solution reaction H$_{2}$O$_{2}$ + Zr(OH)$_{3}$(OZrF$_{2}$(OH)) → ZrF$_{2}$(OH)(OOH) + Zr(OH)$_{4}$ (solvent: water), undissociated species, c = 1 mol/L, pure H2O as implicit solvent only by ωB97M-V/C-PCM//B3LYP-D4 (remark: checked against only a few measurements) → Gibbs energy of reaction at 25 °C -8.3 kJ/mol
m-ZrO$_{2}$, palladium substituting for zirconium ($\mathrm{Pd_{Zr}}$), total magnetic moment 1 μB for q = -1 and 0 μB for q = -2, metastable configuration at q = -1 by hybrid DFT (HSE06) (remark: such values missed their lab check) → emission width at 0 K (electron capture at charge -1) 0.53 eV
Mo–O bond-breaking reaction of the MoO$_{3}$ model cluster MoO$_{2}$(OH)-OMoO$_{2}$OH with AcOH in water, 3 additional explicit waters, etchant concentration 1 mol/L, via initial coordination of the entering group to the metal by ωB97M-V/SMD//B3LYP-D4 (remark: this method missed its lab check; includes the metal's uptake of water; the metal may hold too few waters; forms with a further bridge, which can be much lower, were left out) → electronic energy of the third intermediate relative to the separated reactants (with the bond whole and a new group other than water on the metal) -66.9 kJ/mol, electronic energy of the product complex relative to the separated reactants -60.9 kJ/mol
heavily doped β-Ga$_{2}$O$_{3}$ (C2/m) in which Ti occupies 1.67% of the Ga positions (N_Ti = 6.3×10²⁰ cm⁻³), ordered array of neutral impurities, 6 nearest-neighbor O, pure host's r2SCAN lattice, spin-orbit coupling neglected by DFT (r2SCAN) (remark: not checked against measurements; dopant states pin the Fermi level, so the carrier count is an estimate) → Fermi level above the conduction band edge 0.312 eV
amorphous Ga-Zn oxide (Ga:Zn = 1:5), Zn atom (neighbours O at 1.96, 1.98 and 1.99 Å; H at 1.67 Å; nearest metal Zn at 2.96 Å; 1.67 Å from the defect) at interstitial H (charge -1; as H on metal; nearest metals Zn at 1.7 Å, Zn at 1.8 Å, Zn at 2.9 Å, Zn at 3.0 Å and Ga at 3.1 Å) by LAK on r2SCAN geometries (remark: such values missed their lab check; a learned potential made the glass; usually not the lowest form at this charge) → quadrupole coupling C_Q of ⁶⁷Zn 14.9 MHz, field-gradient asymmetry η 0.15
4H-SiC [P6$_{3}$mc, No. 186], boron substituting for carbon adjacent to magnesium substituting for silicon ($\mathrm{B_{C}}$–$\mathrm{Mg_{Si}}$), C(k) and Si(k) sites, spin moment 2 μB in the +1 charge state and 1 μB in the 0 charge state, with the 0 state in a metastable geometry by hybrid DFT (HSE06) (remark: one charge is never the lowest (negative U); such barriers missed their lab check, and real ones can be far lower) → Marcus capture barrier (electron capture at charge +1) 0.13 eV
reaction Ti(CH3)Cl3* → Ti(CH3)Cl2* + Cl* on Al-terminated γ-TiAl(110) precovered with 17.5 Al per nm², supercell area of 1.37 nm² by harmonic transition-state theory on optB88-vdW//rev-vdW-DF2 (remark: the same calculation in rev-vdW-DF2 missed its lab check on clean surfaces' barriers; DFT didn't follow the whole path; may be too fast, as any rise to the separated fragments isn't counted) → log10 of the forward rate constant in s⁻¹ (200 °C) 11.4, log10 of the forward rate constant in s⁻¹ (300 °C) 11.6, log10 of the forward rate constant in s⁻¹ (400 °C) 11.7, log10 of the reaction probability per collision from the gas (300 °C) -0.2
sapphire (Al$_{2}$O$_{3}$), carbon substituting for oxygen adjacent to calcium substituting for aluminum ($\mathrm{C_{O}}$–$\mathrm{Ca_{Al}}$), lowest-energy structure taken separately for each charge by hybrid DFT (HSE06) (remark: the pair may not be bound; the supercell may bias an open shell's anisotropy; not checked against measurements) → change in formation energy at a hydrostatic volume change of -1.5% (charge -2, Fermi level at the valence band top) 500 meV, change in formation energy at a hydrostatic volume change of +1.5% (charge -2, Fermi level at the valence band top) -493 meV, change in formation energy at -2% biaxial strain in the (001) plane (charge -2, Fermi level at the valence band top) 1080 meV, change in formation energy at +2% biaxial strain in the (001) plane (charge -2, Fermi level at the valence band top) -1498 meV, change in formation energy at -1% strain under uniaxial stress along [100] in the most favourable orientation (charge -2, Fermi level at the valence band top) 172 meV, change in formation energy at +1% strain under uniaxial stress along [100] in the most favourable orientation (charge -2, Fermi level at the valence band top) -281 meV
Al$_{3}$Pt$_{2}$ [P$\bar{3}$m1, No. 164], substrate-free layer, 1.48 nm thick, parallel to the (01$\bar{1}$2) plane, number of atomic layers: 21, T: 300 K, transport axis: [2$\bar{1}$$\bar{1}$0] by DFT (r2SCAN) (remark: not checked against measurements) → ballistic conductance per width (Fermi level shifted by -0.2 eV) 10.1 G₀/nm, ballistic conductance per width (Fermi level shifted by -0.1 eV) 10.3 G₀/nm, ballistic conductance per width (Fermi level shifted by +0.1 eV) 7.83 G₀/nm, ballistic conductance per width (Fermi level shifted by +0.2 eV) 7.29 G₀/nm
elementary step Co(CH$_{2}$CHCH$_{2}$)(CO)$_{3}$* → Co(CH$_{2}$CHCH$_{2}$)(CO)$_{2}$* + CO* on CoSi$_{2}$(110) with mixed Co/Si termination by harmonic transition-state theory on optB88-vdW//rev-vdW-DF2 (remark: the same calculation in rev-vdW-DF2 missed its lab check on barriers; an adsorbed state has a lower form, perhaps behind a barrier; DFT didn't follow the whole path) → log10 of the forward rate constant in s⁻¹ (200 °C) 10.1, log10 of the forward rate constant in s⁻¹ (300 °C) 10.4, log10 of the forward rate constant in s⁻¹ (400 °C) 10.6
zinc-blende GaAs, rhenium substituting for gallium ($\mathrm{Re_{Ga}}$), q = 0 by DFT (r2SCAN) → Bader charge of As (mean over 4 atoms 2.4 Å from the defect's centre) -0.55 e, Bader charge of Ga (mean over 11 atoms 4.0 Å from the defect's centre) 0.64 e
diamond (C), substitutional aluminum impurity adjacent to a substitutional tin impurity ($\mathrm{Al_{C}}$–$\mathrm{Sn_{C}}$), lowest-energy structure taken separately for each charge by DFT (r2SCAN) → lowest principal value of the elastic dipole (positive if it expands the crystal) (charge 0) 53.8 eV, middle principal value of the elastic dipole (positive if it expands the crystal) (charge 0) 74.3 eV, highest principal value of the elastic dipole (positive if it expands the crystal) (charge 0) 77.2 eV
tellurobismuthite (Bi$_{2}$Te$_{3}$), gadolinium substituting for bismuth ($\mathrm{Gd_{Bi}}$) by r2SCAN+rVV10 → distance from the Gd atom to its nearest neighbour, Te (charge 0) 3.12 Å, displacement of the Gd atom from the lattice site (charge 0) 0.14 Å
trilayer of hcp Ru(0001), an N-terminated B1 TaN(111) film 7 atomic planes thick, and hcp Ru(0001), listed bottom to top, written from the bottom layer up, lattice-matched with 4:3:4 surface cells, strains up to 0.3%, close-packed rows misoriented by 30° at the lower interface and 30° at the upper by r2SCAN + Landauer transport (remark: this method missed its lab check on sharp joins of pure metals; an idealized interface; a form of nearly equal energy has another resistance; sensitive to the Fermi level; a layer is distorted or partly rebuilt) → specific resistance 49.3 fΩ m², mean electron reflection probability 98.8 %, Landauer conductance per area 0.02004 ×10¹⁵ S/m²
In–O bond cleavage in InCl$_{2}$(H$_{2}$O)-OIn(OH)$_{2}$(H$_{2}$O) (a cluster model of In$_{2}$O$_{3}$) by HF together with H$_{3}$O⁺ in aqueous solution, extra explicit H2O: 3, etchant: 1 M and pre-associated, path: alternative to the lowest found, first step: metal binds the incoming group by LC-ωPBE-D3(BJ)/SMD//B3LYP-D4 (remark: this method missed its lab check; rough, as a constrained structure stands in for a saddle; a structure keeps a stray imaginary mode; the metal has fewer neighbors than in many solids, so may react far more easily than its film; the metal may hold too few waters; ωB97M-V's barriers on metals are below measured ones; forms with a further bridge, which can be much lower, were left out) → Gibbs energy barrier at 25 °C (largest rise from the reactants or any minimum reached first) 46.6 kJ/mol
single He atom inserted into amorphous Ti$_{35}$Al$_{15}$N$_{50}$, in one cell, at the most stable site, with nearby atoms Al 2.43, Al 2.53, N 2.63, Ti 2.70, N 2.72, Al 2.73, N 2.75, Ti 3.40 Å away, without zero-point energy by RPBE on rescaled r2SCAN geometries (remark: not checked against measurements; the glass itself settled at a site, which makes this unsure; a most stable site has a host atom moved to another place, and a lower one may have been missed; a learned potential made the glass) → solution energy at the most stable site (per atom, from He gas) 0.55 eV